r2SCAN gives a (10-10)-oriented PdPrZn surface in P-62m (terminated by Pr over Pd) an isotropic surface stress f (tensile positive) of 0.7 N/m.

r2SCAN predicts that the (010) surface of BaIrO3 in C2/c (ending in half a plane of Ba2Ir2 over O) has an isotropic surface stress f (tensile positive) of 0.1 N/m.